Calculated properties

Task: estimate the RPBE on r2SCAN+rVV10 geometries result for a shorted capacitor of polar (Pca21) Hf0.5Zr0.5O2 (001) between Mo(110) electrodes (8 cation planes thick, ordered alloy, bcc Mo strained to fit the film, abrupt single-domain model, polarization counted from cubic fluorite, polarized from bottom to top, with one added H atom between cation planes 2 and 3 from the bottom, one per 79 Å², neutral cell) (remark: not checked against measurements).
Answer: uncorrected formation energy of the extra H referenced to H<sub>2</sub> at 0 K 1.43 eV

Q: What does RPBE on r2SCAN+rVV10 geometries give for a shorted MIM capacitor with a wurtzite Al<sub>0.67</sub>Sc<sub>0.33</sub>N(0001) dielectric and Pt(111) electrodes (8 cation planes thick, ordered alloy with zigzag chains of the rarer cation, fcc Pt strained to fit the film, abrupt single-domain model, polarized from bottom to top, with one added H atom in the layer of cation plane 6 from the bottom, one per 55 Å², neutral cell) (remark: not checked against measurements)?
A: The uncorrected formation energy of the extra H referenced to H<sub>2</sub> at 0 K is 0.59 eV.

Task: estimate the PBEsol with a finer k-mesh on r2SCAN+rVV10 geometries result for an orthorhombic (Pca2_1) Hf<sub>0.5</sub>Zr<sub>0.5</sub>O<sub>2</sub>(001) ferroelectric capacitor with Ti-terminated TiN(111) electrodes at zero bias (8 cation planes thick, ordered alloy, rock-salt TiN strained to fit the film, abrupt single-domain model, polarization counted from cubic fluorite, polarized from bottom to top, with one added H atom between cation planes 3 and 4 from the bottom, one per 79 Å², neutral cell) (remark: not checked against measurements; the film became distorted at an interface).
Answer: uncorrected formation energy of the extra H referenced to H<sub>2</sub> at 0 K 1.73 eV